Simulation summary

The etch step (*O)2SiF2 + HCl(g) → (*O)SiClF2 + *OH (HCl breaking the Si-O back bond; once the site has reacted with 1 HF) on α-cristobalite SiO2(101) with 4.9 NH2 per nm² (1.63 nm² cell) was studied in transition-state theory on HSE06-D3(BJ)//r2SCAN+rVV10 with a ωB97M-V cluster correction (remark: r2SCAN+rVV10 missed its lab check on barriers; the surface is metastable, as it has a lower form), where its log base 10 of the number of barrier crossings per second per open site from the gas at 25 °C and 1 Torr equals -16.7, its log base 10 of the number of barrier crossings per second per open site from the gas at 250 °C and 1 Torr equals -8.7 and its log base 10 of the number of barrier crossings per second per open site from the gas at 600 °C and 1 Torr equals -4.3.